Computed values

Within r²SCAN, Sc3TaO7 (space group Amm2) is found to have a density of 5.57 g/cm³, an energy above competing phases of 136 meV/atom and a cohesive energy of 7.15 eV/atom.
Ti3Al7(510) surface (space group C2/m, monoclinic) was studied in r²SCAN, where its surface energy equals 1.51 J/m².
Within r²SCAN, HfNbC (space group Imma, orthorhombic) is found to have a shear modulus of 81 GPa and a Young's modulus of 211 GPa.
P4O7 (space group P2_1/c, monoclinic) was studied in r²SCAN+rVV10, where its net magnetic moment equals 0.00 μB per atom.